monoclinic Bi4Ca3Sr2 (space group No. 14) was studied in r2SCAN+rVV10 shifted to the HSE06 gap, where its calculated excess of the optical onset over the energy gap equals 0.14 eV, its energy at which direct absorption first reaches 10 per micrometre equals 1.89 eV, its linear absorption coefficient (direct transitions, 589 nm) equals 19 per μm and its ideal solar cell efficiency for a 0.5 μm thick absorber with direct absorption only equals 1.9 %.
orthorhombic In2ZnAgBa (space group No. 44) was studied in r2SCAN meta-GGA, where its nearest-neighbour bond length d(Zn–In) equals 2.73 Å, its nearest-neighbour bond length d(Ag–Zn) equals 2.77 Å and its nearest-neighbour bond length d(Ba–In) equals 3.64 Å.
tetragonal MnMo4Ta5 (space group No. 123) was studied in r2SCAN meta-GGA, where its electric field gradient (EFG) Vzz at manganese nuclei equals -3.39 ×10²¹ V/m², its Mn-site field-gradient asymmetry parameter equals 0.00, its magnitude of the Mn quadrupole coupling constant equals 27.0 MHz and its highest pure quadrupole resonance frequency of manganese equals 8.11 MHz.
Within r2SCAN meta-GGA, orthorhombic PuCuCaS3 (space group No. 63) is found to have a magnitude of the Cu quadrupole coupling constant of 5.49 MHz and a highest pure quadrupole resonance frequency of copper of 3.10 MHz.